Calculated properties

CH₂CCC on Co/Si-terminated CoSi₂(110); rev-vdW-DF2 (remark: this method missed its lab check); E_f (vs. CH₄(g), H₂(g)): 5.47 eV
Cr-doped layered hexagonal GaN (8.33% of cation sites, layers held flat), no applied stress, one SQS realization with cell contents Ga₄₄Cr₄N₄₈; r2SCAN+rVV10 (remark: not checked against measurements); energy referenced to the wurtzite polymorph: 404.5 meV per formula unit
an extra Ni atom in amorphous HfAl2O5, charge -1, mean over cells' lowest sites; DFT-r2SCAN (remark: a learned potential made the glass); Bader effective charge of Ni, positive for electron loss: -0.28 e; spin moment of the whole cell (N↑ − N↓): 1 μ_B
4H-SiC, interstitial As atom (Asᵢ), 4H, q = 0, 1 unpaired electron, 1×10²⁰ cm⁻³, averaged over crystal directions; r2SCAN + T-matrix and Boltzmann transport (remark: this method missed its lab check; leaves out scattering by the defect's spin or reorientation); LTC at 300 K with the defect modelled as massless and altering only the interatomic force constants: 197 W m-1 K-1
bare GaAs(110), surface As atom (bonded to 3 Ga, and to Ti of the adsorbate; 0.4 Å below the adsorbate-free surface's top heavy atom) beside intact adsorbed TiCl4, coverage 0.74 per nm²; r2SCAN on r2SCAN+rVV10 geometries; net Bader charge of the arsenic atom in the ground state: -0.83 e; QTAIM charge of As in the presence of the core hole, including the hole's charge: -0.83 e
NH2 adsorbed on hydroxylated α-Al2O3(0001), with 5.1 terminal OH and 5.1 bridging OH per nm², coverage 0.73 per nm², reacted: NH3 (with H from the surface, unbound); r2SCAN+rVV10 (remark: not checked against measurements; other products may be lower); reactive chemisorption energy, gas-phase reference (negative = exothermic): -1.56 eV
gas-phase reaction Ga(SiH3)Cl2 → Ga(SiH3)Cl + Cl; a collision-limit estimate on PBE0-D3(BJ) (remark: not checked against measurements); upper-limit estimate of log10(k∞ / s⁻¹) at T = 200 °C: -28.0; upper-limit estimate of log10(k∞ / s⁻¹) at T = 300 °C: -20.1; upper-limit estimate of log10(k∞ / s⁻¹) at T = 400 °C: -14.5
amorphous In-Ga-Zn oxide (In:Ga:Zn = 2:1:2), O atom (bonded to 3 In; 2.81 Å from the defect) at an O vacancy (charge 0; the missing O was bonded to 1 In, 1 Ga and 1 Zn; nearest metals Ga at 1.6 Å, In at 1.6 Å, Zn at 2.0 Å, In at 3.3 Å and Zn at 3.4 Å); DFT-r2SCAN (remark: such values missed their lab check; a learned potential made the glass); nuclear quadrupole coupling constant C_Q of ¹⁷O: 5.09 MHz; η (EFG): 0.55
SnS-type monolayer of Si₂STe (Si and S above, Si and Te below), PE phase, fully optimized cell; DFT-r2SCAN (remark: not checked against measurements; the gap closes away from the polar form, so it's sensitive to the k-mesh); energy referenced to the polar state: 340.77 meV per 4-atom cell
bare Ti-terminated TiN(111), etch step CF4(g) → CF3 (on 3 Ti) + F (on 3 Ti) (CF4 breaking its C-F bond), lateral cell area of 0.93 nm²; r2SCAN+rVV10 (remark: r2SCAN+rVV10's magnetism here may be an artefact); zero-point energy contribution to the activation energy from the adsorbed state: -0.05 eV; change in zero-point energy from the separated reactants to the transition state: -0.05 eV; zero-point energy contribution to the adsorption energy prior to reaction: 0.01 eV; zero-point energy correction to the reaction energy, from separated reactants to product: -0.09 eV
isolated Pd(ads) at step B (triangular microfacet) of Cu(111); transition-state theory on PBEsol with r2SCAN+rVV10's prefactor (remark: the same calculation in r2SCAN+rVV10 missed its lab check on barriers; the prefactor is assumed, and may be tenfold off; only a scale, as the barrier is under 3 kT); push-out rate per path for descending the step at 250 °C: 1.9e+11 s⁻¹; push-out rate per path for descending the step at 400 °C: 3.1e+11 s⁻¹
thermal ALD of TiSi on Si-terminated TiSi(210) (axes b < c < a) from TiCpCl3, then SiH2I2, doses: 10 Pa for 2 s then 100 Pa for 10 s, with 5 s purges; a mean-field microkinetic model on RPBE//rev-vdW-DF2 (worse than guessing on published processes) (remark: this model missed its lab check; the model has no sink for the precursor's carbon, so any that stays limits growth; some by-products' volatility is assumed; no growth of TiSi; that may be false, as this functional puts deposition too far uphill); net Si gain per ALD cycle at a substrate temperature of 100 °C: 0.00 atoms/nm²; net Ti gain per ALD cycle at a substrate temperature of 100 °C: 0.00 atoms/nm²; net Si gain per ALD cycle at a substrate temperature of 400 °C: 0.048 atoms/nm²; net Ti gain per ALD cycle at a substrate temperature of 400 °C: 0.024 atoms/nm²